Simulation summary

CuTi$_{3}$ (Fm$\bar{3}$m) (in the Ti$_{3}$Ir lattice) was studied in r2SCAN, where its spin polarization near the Fermi level equals -16.25 %. CrTiNa$_{2}$Se$_{4}$ (P2/m) was studied in r²SCAN+rVV10, where its spin polarization near the Fermi level equals 99.98 % and its highest spin moment of any atom equals 3.175 μB. Within AM05, FeSrF$_{6}$ (R$\bar{3}$) is found to have a spin polarization near the Fermi level of -100 % and a highest spin moment of any atom of 1.723 μB. SnCoFeCr (F$\bar{4}$3m) was studied in r2SCAN (remark: doubtful: two programs disagree under PBEsol), where its spin polarization near the Fermi level equals -40.76 %. Within HSEsol, Heusler GaNi$_{2}$Hf (in the TiNi$_{2}$Ga lattice) is found to have a spin polarization near the Fermi level of -0.32 % and a highest spin moment of any atom of 0.172 μB. Dy4Pt4BiSb3 (P-43m) was studied in PBEsol, where its spin polarization near the Fermi level equals -90.06 % and its highest spin moment of any atom equals 4.809 μB. Within HSE06, LuCo4Au (F-43m) is found to have a spin polarization near the Fermi level of -51.21 % and a highest spin moment of any atom of 1.956 μB. Within optB88-vdW, SnCoMn$_{2}$ (F$\bar{4}$3m) ((111) biaxial strain, ε = -1%) (remark: doubtful: the run may have ended in a false, metastable or unconverged electronic or spin state) is found to have a spin polarization near the Fermi level of -58.91 % and a highest spin moment of any atom of 3.240 μB.